Calculated properties

monoclinic ordered TiVSi$_{1.5}$Ge$_{0.5}$ (space group Pm) / MACE-MPA-0 (machine-learned potential) / Hill-averaged shear modulus G$_H$ 90.69 GPa / Hill-averaged Young's modulus 224.7 GPa / Poisson's ratio ν$_H$ in the Hill approximation 0.239 / longitudinal sound velocity v$_l$ (polycrystalline) 7.146 km/s / polycrystalline shear wave velocity 4.185 km/s / Θ$_D$ (elastic) 570.4 K
Hg3S2Se (space group I-4m2) / LDA (remark: doubtful) / Hill-averaged shear modulus G$_H$ 14.50 GPa / Hill-averaged Young's modulus 40.36 GPa / elastic stiffness coefficient c$_{11}$ 89.13 GPa / elastic stiffness coefficient c$_{12}$ 41.31 GPa / elastic stiffness coefficient c$_{13}$ 56.92 GPa / elastic stiffness coefficient c$_{33}$ 72.02 GPa